First-principles data

## a Si dangling bond (backed by three O) near the interface of SiO2 on Si0.75Ge0.25(001) strained to Si, 3.6 Å into the amorphous SiO2 from interface 2, total charge 0, reaction: Si• + H2O → Si-OH + H
r2SCAN+rVV10 results
remark: one path at one site in one model; the bonds that change differ from those named; the released atom ends up bonded, not free; not checked against measurements
final-state energy relative to the isolated neutral dangling bond and gas-phase H2O: -2.03 eV

## C adatom with one dangling bond and three Si back-bonds, positioned over a second-layer C, near the 4H-SiC/SiO2 interface on the polar faces, 0.5 Å into the amorphous SiO2 from interface 1, the Si face, (0001), of 4H-SiC against SiO2, total charge 0, reaction: among the atoms of C• + H2O, a step that breaks Si-C and O-H and forms C-H
r2SCAN+rVV10 results
remark: one path at one site in one model; not checked against measurements
final-state energy relative to the isolated neutral dangling bond and gas-phase H2O: -3.56 eV